Rh(CH2CHCH2)2(CH2CHCH) adsorbed on Rh(100) by rev-vdW-DF2 (remark: a bond is so stretched that an adsorbate may be little more than its pieces; some starts fell apart, so it may be short-lived) => net Bader charge on the adsorbate -0.47 e, work function change on adsorption (one adsorbate per 1.82 nm²) -0.80 eV, highest harmonic wavenumber of the adsorbate 3064 cm-1
N adatom on a bare Ru(10-10) slab, θ = 1.09 nm⁻² by r2SCAN+rVV10 => net Bader charge on the adsorbate -0.89 e, work function change on adsorption 0.15 eV, magnitude of the adsorbate's Hirshfeld spin moment 0.00 μB